| Formula | Symmetry | measured | Method | Remark | Result |
|---|---|---|---|---|---|
| tetragonal LaC2 | I4/mmm | - | phonons alone in PBEsol, at 300 K | - | electronic mean free path ℓ at T = 300 K 8.9 nm |
| tetragonal Ba1 N6 | I4/mmm | Ba1 N6 (P21/m): density = 3.22 g/cm³ | HSE06 | - | theoretical smallest direct gap 4.57 eV; density 2.86 g cm⁻³; energy above the convex hull of competing phases 118 meV per atom |
| monoclinic O6 S1 W1 | Pc | - | r2SCAN+D4 | without LO-TO splitting | highest Γ-point phonon frequency 1446 cm^-1 |
| RbWPN4 | P63 | - | r2SCAN, static, by perturbation theory | - | static Kurtz–Perry coefficient d_KP 7.69 pm/V; static SHG coefficient d for parallel polarizations in the optimal direction 12.06 pm/V |